## α-Al2O3, oxygen divacancy, q = -1, S = 1/2, approximately Ci symmetry
HSE results
N↑ − N↓ summed over all Al atoms: 0.76 electrons
N↑ − N↓ summed over all O atoms: 0.24 electrons